Calculated properties

| Formula | Space group | Functional | Remark | Formation energy [eV/atom] |
|---|---|---|---|---|
| SrTe<sub>2</sub>O<sub>6</sub> | R3, no. 146 | PBEsol | doubtful: it includes the strain energy of another functional's geometry | -1.29 |